Simulation summary

GGA-PBEsol predicts that monoclinic Ca6STeSe4 (C2/m) has a directionally averaged hole effective mass (harmonic mean) of 0.406 m0. SOGGA predicts that hexagonal LaLi3Al2 (P6/mmm) (uniaxial [11-20] strain of +0.5%) (remark: doubtful: the cells may differ in a second way, such as a distortion that only some of them made, so their differences needn't come from the stated change) has a density of electronic states g(E) within roughly 0.2 eV on either side of the Fermi level of 0.701 states/eV per atom. r2SCAN meta-GGA gives CoAuCu4Sn6 (P-3m1) (at 5 GPa) a length of lattice vector a of 4.052 Å, a cell length c of 15.23 Å, a density ρ of 9.377 g/cm3, a mean nearest-neighbour distance of 2.559 Å, a minimum first-shell distance around Cu of 2.448 Å and a longest Cu–X distance (X = first-shell neighbor) of 2.693 Å. SevenNet-l3i5 (machine-learned potential) gives tetragonal Ag2AlBO4 (I-4) an elastic tensor component C44 of 48.15 GPa, a ν_VRH of 0.373, a polycrystalline longitudinal elastic wave velocity vl of 5.866 km/s, a polycrystalline transverse sound velocity of 2.641 km/s and a Debye temperature from elastic wave velocities of 395.7 K. WC gives orthorhombic Mn3FeHg2Al2 (Fmmm) (lattice parameters set to Mn3FeZn2Al2 values) a net magnetic moment μ of 1.17 μ_B/atom. PET-OMat-S (machine-learned potential) predicts that BiFe2F9 (P321) (remark: not the ground state; doubtful: it relaxed to a cell whose proportions differ from the given one's by over 8%) has an elastic tensor component C44 of 37.58 GPa, a ν_VRH of 0.020, a polycrystalline longitudinal elastic wave velocity vl of 3.087 km/s, a polycrystalline transverse sound velocity of 2.160 km/s and a Debye temperature from elastic wave velocities of 275.5 K. GGA-PBEsol predicts that tetragonal ZrPt5Co2 (I4/mmm) (spin-paired calculation) has a density of electronic states g(E) within roughly 0.4 eV on either side of the Fermi level of 1.484 states/eV per atom and a ΔE vs. the FM-initialized calculation of 343.1 meV per Co atom. HISS+SOC gives monoclinic C4H4N6S5 (P21/c) a calculated bandgap of 2.20 eV. MS2 predicts that LaInS2 (R-3m) (at 1 GPa) has a calculated bandgap of 1.63 eV. MS0 predicts that tetragonal LaPd2Al2 (P4/nmm) has a density of electronic states g(E) within roughly 0.2 eV on either side of the Fermi level of 0.692 states/eV per atom. r2SCAN meta-GGA predicts that hexagonal VNiGe (P-6m2) (+3% [0001]/[1-100] shear strain) has a calculated bandgap of 0.00 eV. HSE06 hybrid DFT gives orthorhombic MnAl (Imma) (ferromagnetic order) a net magnetic moment μ of 1.62 μ_B/atom. HSE06 hybrid DFT gives Pt4Co4Ga (I4/mmm) a formation energy of -0.43 eV per atom. HSE06 hybrid DFT predicts that monoclinic PtSn3S6Se2 (C2) has a calculated min. direct gap of 1.696 eV. mTASK gives rhombohedral Pb3Hg2SSe4 (R3m) a calculated bandgap of 0.59 eV. PET-OMat-S (machine-learned potential) predicts that monoclinic BeNaAgSiSe4 (C2) has a highest zone-center phonon frequency of the computed cell of 540.2 cm⁻¹ and a relative energy vs. the I-4 ordering with 100% heteroatomic pairs of 33.25 meV atom⁻¹. HSE06 hybrid DFT predicts that monoclinic In4GaAlN3As3 (Cm) (under 5 GPa pressure) has a density of electronic states g(E) within roughly 0.4 eV on either side of the Fermi level of 0.099 states/eV per atom. LAK predicts that tetragonal RbSbV2O6 (I-42m) has a density of electronic states g(E) within roughly 0.2 eV on either side of the Fermi level of 0.357 states/eV per atom, a spin polarization near EF of 100 % and a maximum site-projected spin moment of 1.115 μB. HSE12s predicts that trigonal Co2Al2Ge (P-3m1) has a calculated bandgap of 0.00 eV. PET-OMat-S (machine-learned potential) predicts that tetragonal Ti4AlN4 (I4/m) (remark: without LO-TO splitting) has a highest phonon wavenumber at q = 0 (without LO–TO splitting) of 617 cm⁻¹. GGA-PBEsol predicts that SrCaCuO2F2 (Cmcm) has an incompressibility of 106 GPa. GGA-PBEsol gives tetragonal AgAu5P (P4/mmm) (lattice parameters set to MgAu5P values) a density of electronic states g(E) within roughly 0.2 eV on either side of the Fermi level of 0.333 states/eV per atom. PET-OMAD-S (machine-learned potential) predicts that orthorhombic Ni2AgCu6Sn3 (Imm2) (under 20 GPa pressure) has an average volume per atom of 12.4 A^3/atom. HSE06 hybrid DFT predicts that monoclinic FrAg2CuTe2 (C2/m) has an incompressibility of 9 GPa.